First-principles data

* orthorhombic BaAg2F4 (Pnma, #62): r²SCAN volume 16.1 Å^3/atom
* rhombohedral BaSrNBr (R3m, #160): HSE theoretical electronic band gap 2.54 eV
* AgScSe2 (P3m1): r²SCAN volume 23.8 Å^3/atom
* ilmenite-type MnGeO3: r2SCAN+U bulk modulus K 184 GPa
* monoclinic Cu2TcBr6 (P2_1/c, #14), temperature: 300: Boltzmann equation in r2SCAN (remark: without scattering by spins) κl,avg (300 K, phonon BTE, r2SCAN) 1.01 W m-1 K-1, lattice thermal conductivity along the least conductive direction at 300 K (BTE, r2SCAN) 0.85 W m-1 K-1, lattice thermal conductivity anisotropy ratio κ_max/κ_min at 300 K (BTE, r2SCAN) 1.42
* monoclinic As2S3 (P2_1/c, #14): HSE06+D3 total magnetic moment per atom 0.00 Bohr magnetons per atom
* tetragonal Ag5B3 (I4/mcm, #140): r²SCAN bulk modulus K 123 GPa
* Mg3ZnTe4 (I-42m): r2SCAN+rVV10 total magnetic moment per atom 0.00 Bohr magnetons per atom